Simulation summary

| crystal | symmetry | method | result |
|---|---|---|---|
| monoclinic intermetallic Zr₃ZnAl₃ | No. 12 | r2SCAN | elastic constant (C11) 207 GPa; elastic constant (C12) 81.5 GPa; elastic constant (C13) 53.9 GPa; elastic constant (C22) 130 GPa; elastic constant (C23) 109 GPa; elastic constant (C33) 194 GPa |
| hexagonal strontium rhodium indium germanide (Sr₃RhIn₃Ge₂) | No. 189 | r2SCAN | nearest neighbours (Rh–In) 2.92 Å; nearest neighbours (In–Ge) 2.94 Å; nearest neighbours (Sr–Rh) 3.10 Å |
| orthorhombic bismuth chromium niobium oxide (BiCrNbO₆) | No. 35 | r²SCAN+U | hole mass (along b) 0.69 m_e; hole mass (along c) 2.3 m_e; hole mass (along a) 7.6 m_e |
| cubic strontium titanium ruthenium oxide (Sr₂TiRuO₆) | No. 225 | r2SCAN | shear modulus 105 GPa; Young's modulus 266 GPa; Poisson ratio 0.27; density 5.81 g/cm³; hydrostatic bulk modulus 193 GPa; universal anisotropy index 0.08 |
| cubic intermetallic ZrIn₆ | No. 225 | r2SCAN | elastic constant (C11) 96.7 GPa; elastic constant (C12) 44.4 GPa; elastic constant (C44) 23.2 GPa |
| Ti2PtZn2 | I4/mmm | r2SCAN | nearest neighbours (Zn–Zn) 2.65 Å; nearest neighbours (Ti–Pt) 2.77 Å |
| monoclinic Ag₅SF₂ | No. 8 | r2SCAN | plasma frequency 3.04 eV; rms Fermi velocity 6.21 ×10⁵ m/s; resistivity times mean free path 35.9 ×10⁻¹⁶ Ω m²; lowest plasma frequency 0.94 eV; highest plasma frequency 4.86 eV; resistivity times mean free path along best axis 14.5 ×10⁻¹⁶ Ω m² |
| trigonal barium strontium copper arsenide (BaSrCu₂As₂) | No. 164 | r2SCAN | bulk modulus 61 GPa |
| triclinic CdCoP₂O₇ | No. 1 | r²SCAN+U | formation energy -2.18 eV/atom |
| YbFeOSe | P63mc | r2SCAN | nearest neighbours (Fe–O) 1.88 Å; nearest neighbours (Yb–O) 2.30 Å; nearest neighbours (Fe–Se) 2.44 Å |
| bct ErRh₄B₄ | - | r2SCAN | states at the Fermi level 0.52 per eV per atom |
| tetragonal potassium ruthenium phosphide (KRuP) | No. 129 | r²SCAN+rVV10 | plasma frequency 2.61 eV; rms Fermi velocity 4.54 ×10⁵ m/s; resistivity times mean free path 34.5 ×10⁻¹⁶ Ω m²; lowest plasma frequency 1.78 eV; highest plasma frequency 2.94 eV; resistivity times mean free path along best axis 29.7 ×10⁻¹⁶ Ω m² |